We ran HSE06 hybrid DFT on PbPr2Ge2S8 (space group Cc) (remark: 4f levels left out) and found that its calculated direct band gap is 3.07 eV and its calculated band gap including spin-orbit coupling is 2.81 eV. When Fe14ZnGe (space group Cmmm) is calculated with r2SCAN+DMFT at 600 K with a fixed double counting, paramagnetic, the DMFT bandgap Eg in the PM phase is 0.0 eV, the largest instantaneous local magnetic moment along one axis from DMFT is 2.49 μ_B and the largest screened local moment along one axis from paramagnetic DMFT is 2.12 μ_B. When Ti2V4O9 (space group P-3c1) is calculated with r2SCAN+U, the largest atomic magnetic moment is 1.85 μ_B, the magnetization is 0.00 T and the lowest energy among non-FM spin configurations, referenced to FM is -83 meV per magnetic atom. We ran r2SCAN meta-GGA on Dy2CuGe4O12 (space group P-1) and found that its density ρ is 5.78 g/cc and its energy relative to the most stable decomposition products is 24 meV atom⁻¹. When Fe2Ni (space group P-3m1) is calculated with r2SCAN meta-GGA, the net magnetic moment μ is 2.12 μB per atom. When TiW7 (space group P4/mmm) is calculated with the RPA on the bulk modulus (on r2SCAN's orbitals), the random phase approximation (RPA) bulk modulus B is 288.5 GPa. We ran diffusion Monte Carlo on cohesion (with LDA's fixed nodes) on ZrSe3 (space group P2_1/m) and found that its DMC atomization energy per atom is 4.68 eV per atom. When Ba2NiZn (space group P6_3/mmc) is calculated with r2SCAN+rVV10, the volume is 34.9 Å3/atom. We ran r2SCAN meta-GGA on rock-salt LaSb (space group Fm-3m) and found that its net magnetic moment μ is 0.00 μB per atom. When α-GeTe (space group R3m) is calculated with r2SCAN+rVV10, the bulk modulus B0 is 37 GPa. Measurements on GeTe (R3m) find a bulk modulus of 49.9 GPa. When the (211) surface of fcc Hg (space group Fm-3m) is calculated with r2SCAN meta-GGA, the specific surface energy is 0.12 J/m2. When TaNiSi (space group Pnma) is calculated with r2SCAN meta-GGA, the density ρ is 11.19 g/cc, the energy relative to the most stable decomposition products is -48 meV atom⁻¹, the atomization energy per atom is 6.47 eV per atom and the density of states at the Fermi level is 0.53 per eV per atom. When Ba4Sr2Y3Sb3O18 (space group P1) is calculated with HSE06 with spin-orbit coupling, the HSE06 direct–fundamental gap difference including SOC is 0.00 eV and the HSE06 band gap reduction due to spin-orbit coupling is 0.00 eV. We ran an optimally tuned hybrid (PBE-based, with a spin-orbit correction) on sulvanite Cu3NbTe4 (space group P-43m) and found that its calculated Eg^dir − Eg (optimally tuned hybrid) is 0.60 eV. We ran r2SCAN meta-GGA on the (0001) surface of Li4CdO3 (space group R-3m) and found that its specific surface energy is 0.64 J/m2. When Sc2S3 (space group Fddd) is calculated with HSE06 hybrid DFT, the calculated direct band gap is 2.02 eV. Measurements on it find a band gap of 2.8 eV. When Mg2Al (space group P6_3/mmc) is calculated with r2SCAN meta-GGA, the net magnetic moment μ is 0.00 μB per atom. When YCo3Ni2 (space group P6/mmm) is calculated with r2SCAN meta-GGA, the shear modulus μ is 43 GPa and the modulus of elasticity in tension is 116 GPa. We ran r2SCAN meta-GGA on D019 Fe3Ge and found that its formation energy from the elements is -0.04 eV per atom. We ran r2SCAN meta-GGA on LaPdPtGa2 (space group P4/nmm) and found that its calculated electronic band gap is 0.00 eV. We ran r2SCAN meta-GGA on Mn2CoPb (space group Imm2) and found that its density ρ is 9.61 g/cc, its energy relative to the most stable decomposition products is 377 meV atom⁻¹, its atomization energy per atom is 3.29 eV per atom and its density of states at the Fermi level is 0.57 per eV per atom. We ran r2SCAN meta-GGA on Fe5GaGe2 (space group P2/c) and found that its density ρ is 8.16 g/cc, its energy relative to the most stable decomposition products is 171 meV atom⁻¹, its atomization energy per atom is 4.16 eV per atom and its density of states at the Fermi level is 0.53 per eV per atom. When Mg3NiO4 (space group Pm-3m) (gap: HSE06, wavelength: 589, thickness: 500) is calculated with r2SCAN+U with independent particles and HSE06's gap, where absorption reaches 1 per μm (remark: by direct transitions alone, 0.40 eV above the indirect gap), the threshold energy hν for an absorption coefficient of 1 per micron is 5.48 eV. We ran r2SCAN meta-GGA on CoTe (space group P6_3/mmc) and found that its largest atomic magnetic moment is 1.53 μ_B, its magnetization is 0.00 T, its abs(P(EF)) is 0.00 % and its lowest energy among non-FM spin configurations, referenced to FM is -10 meV per magnetic atom.